| Formula | Symmetry | Case | Method | Result | expt. |
|---|---|---|---|---|---|
| intermetallic ZrAgZn6 | P4/mmm | - | DFT (r2SCAN) | density 7.877 g/cm³; mean distance to the nearest neighbour 2.725 Å; lattice constant a 4.179 Å; lattice constant c 7.140 Å; mean distance from the Zr site to its 12 nearest neighbours 2.849 Å | - |
| silver uranium oxide Ag2UO4 | Cmmm | - | DFT (r2SCAN) | density 7.416 g/cm³; mean distance to the nearest neighbour 2.166 Å; lattice constant c 3.468 Å; mean distance from the Ag site to its 6 nearest neighbours 2.534 Å | - |
| Cl2 I1 Li1 | P63/mmc | - | hybrid DFT (HSE06) | density 3.085 g/cm³; mean distance to the nearest neighbour 2.582 Å; lattice constant a 4.090 Å; lattice constant c 15.22 Å; mean distance from the Li site to its 6 nearest neighbours 2.673 Å | - |
| Br1 Ca4 H1 N2 | R-3m | - | DFT (r2SCAN) | density 3.063 g/cm³; mean distance to the nearest neighbour 2.545 Å; lattice constant a 3.645 Å; lattice constant c 38.05 Å; mean distance from the Ca site to its first shell of neighbours 2.516 Å | - |
| Bi1 P1 S1 Sr4 | I4mm | - | hybrid DFT (HSE06) | density 4.183 g/cm³; mean distance to the nearest neighbour 2.930 Å; lattice constant a 5.427 Å; lattice constant c 16.79 Å; mean distance from the S site to its 5 nearest neighbours 2.778 Å | - |
| iron selenide Fe3Se | Cmcm | - | DFT (r2SCAN) | density 7.249 g/cm³; mean distance to the nearest neighbour 2.436 Å; lattice constant a 3.176 Å; lattice constant b 10.25 Å; lattice constant c 6.939 Å; mean distance from the Fe site to its first shell of neighbours 2.664 Å | - |
| intermetallic TiIn | P4/mmm | - | DFT (r2SCAN) | density 7.050 g/cm³; mean distance to the nearest neighbour 2.941 Å; mean distance from the In site to its 8 nearest neighbours 2.941 Å | - |
| CO2 phase I | - | uniaxial strain ε = -1.5% along [110] | HSE06+D3 | density 1.601 g/cm³; mean distance to the nearest neighbour 1.162 Å; shortest distance from O to its first shell of neighbours 1.162 Å; longest distance from O to its first shell of neighbours 1.162 Å | unstrained CO2 (dry ice, Pa-3): density = 1560 kg/m³ |
| magnesium lead zinc telluride MgPb2ZnTe4 | Pmm2 | - | hybrid DFT (HSE06) | density 5.415 g/cm³; mean distance to the nearest neighbour 2.832 Å; lattice constant a 4.660 Å; lattice constant b 9.358 Å; lattice constant c 7.133 Å; mean distance from the Pb site to its 4 nearest neighbours 3.136 Å | - |
| In2 Se1 Te1 | P-6m2 | - | r2SCAN+D3(BJ) | density 5.532 g/cm³; mean distance to the nearest neighbour 2.738 Å; lattice constant a 4.177 Å; lattice constant c 17.33 Å; mean distance from the In site to its 4 nearest neighbours 2.757 Å | - |
| intermetallic Pt2Ni | Immm | AFM, alternating (110) planes | DFT (r2SCAN) | density 17.77 g/cm³; mean distance to the nearest neighbour 2.652 Å | - |
| intermetallic Au3Cu | Pmmn | - | DFT (r2SCAN) | density 16.79 g/cm³; mean distance to the nearest neighbour 2.787 Å; lattice constant a 4.689 Å; lattice constant b 5.590 Å; lattice constant c 4.938 Å; shortest distance from Au to another atom 2.781 Å | - |